{"compound": "first intermediate in the aqueous oxidation of the Si-H bond of Si(OH)F2-H by peracetic acid", "system": "3 further explicit waters, etchant at 1 mol/L, multistep oxidation; at this point: adduct", "method": "B3LYP-D4/C-PCM", "distance between the central Si and the leaving H [Å]": 1.474}
{"compound": "the first transition state in the aqueous cleavage of the Si-H bond of Si(OSiH3)3-H (a cluster model of silicon's native oxide) by water", "system": "3 further explicit waters, in pure water, associative path; at this point: Si-O forms and 2 H transfers", "method": "B3LYP-D4/C-PCM", "distance between the central Si and the leaving H [Å]": 1.483, "imag. freq. (abs. value) [1/cm]": 388, "length of the forming Si–O bond [Å]": 1.804, "angle θ between the incipient bond and the bond to the leaving group (LG) [degrees]": 85}
{"compound": "gaseous SiH(OEt)2⁻", "system": "singlet, anion of: diethoxohydridosilicon", "method": "ωB97X-D3(BJ)", "center-to-ligand Si-H separation [Å]": 1.559, "min. Si-O distance (centre to ligand) [Å]": 1.742, "largest Si–O separation between centre and ligand [Å]": 1.753, "narrowest H–Si–O angle [degrees]": 93, "largest H–Si–O bond angle [degrees]": 97, "θ(O–Si–O) [degrees]": 101}
{"compound": "second transition state in the aqueous cleavage of the Si-H bond of SiH(SiH3)2-H (a cluster model of silicon) by water", "system": "4 further explicit waters, in pure water, associative path; at this point: Si-H breaks and 2 H transfers", "method": "B3LYP-D4/C-PCM", "distance between the central Si and the leaving H [Å]": 1.695, "imag. freq. (abs. value) [1/cm]": 497}
{"compound": "gaseous SiH(NSi2H6)⁺", "system": "doublet, cation of: (disilylamido)hydridosilicon", "method": "ωB97X-D3(BJ)", "center-to-ligand Si-H separation [Å]": 1.496, "center-to-ligand Si-N separation [Å]": 1.631, "H-Si-N angle (at the central atom) [degrees]": 119}
{"compound": "first intermediate in the aqueous cleavage of the Si-H bond of Si(SiH3)(CH3)(OH)-H (a cluster model of silicon with carbon) by F⁻", "system": "3 further explicit waters, etchant at 1 mol/L, associative path; at this point: adduct", "method": "B3LYP-D4/C-PCM", "distance between the central Si and the leaving H [Å]": 1.487, "Si–F distance to the incoming group [Å]": 1.914, "angle between the newly formed bond and the leaving-group bond [degrees]": 84}
{"compound": "the second transition state in the aqueous oxidation of the Si-H bond of Si(SiH3)F2-H (a cluster model of silicon) by peracetic acid", "system": "3 further explicit waters, etchant at 1 mol/L, multistep oxidation; at this point: H-O forms, Si-H breaks, O-O breaks and H transfer", "method": "B3LYP-D4/C-PCM", "distance between the central Si and the leaving H [Å]": 1.576, "imag. freq. (abs. value) [1/cm]": 544}
{"compound": "transition state of the gas-phase ligand exchange SiH3N(CH3)2 + Al(C2H5)3 → SiH2(CH2CH3)(N(CH3)2) + AlH(C2H5)2", "system": "on the S = 0 spin surface", "method": "ωB97X-D3(BJ)", "interatomic distance R(Si-H) of the cleaving bond [Å]": 1.64, "Mayer bond index of the breaking Si···H bond": 0.45, "interatomic distance R(Al-C) of the cleaving bond [Å]": 2.08, "Mayer bond index of the breaking Al···C bond": 0.63, "length of the forming Si–C bond [Å]": 2.30, "Si–C Mayer bond order (forming bond)": 0.45}